one Ru atom adsorbed on Si(111) with each topmost Si atom capped by a single H, including any reaction with the surface by rev-vdW-DF2 (remark: the same calculation in r2SCAN+rVV10 missed its lab check; it reacts with the surface, and a lower structure may well be missing) => binding energy against the free atom (positive if bound) 4.58 eV